First-principles data

According to r2SCAN, copper tin fluoride (Cu3SnF8) (C222) has an absolute value of the spin moment μ_S at the Cu site (SOC included) of 0.29 Bohr magnetons and a net spin moment with SOC of 0.99 μB per formula unit.
According to r²SCAN+U, bismuth copper oxide (BiCu2O4) (Fddd) has an absolute value of the spin moment μ_S at the Cu site (SOC included) of 0.62 Bohr magnetons.
According to r²SCAN+U, MnTi3Sb2(PO4)6 (P1) has an absolute value of the spin moment μ_S at the Mn site (SOC included) of 4.12 Bohr magnetons and a net spin moment with SOC of 3.00 μB per formula unit.
At the r2SCAN level, calcium plutonium titanium nitride (Ca4Pu3TiN8) (R-3m) shows an absolute value of the spin moment μ_S at the Pu site (SOC included) of 3.45 Bohr magnetons, an absolute value of the spin moment μ_S at the Ti site (SOC included) of 0.23 Bohr magnetons and a net spin moment with SOC of 11.53 μB per formula unit.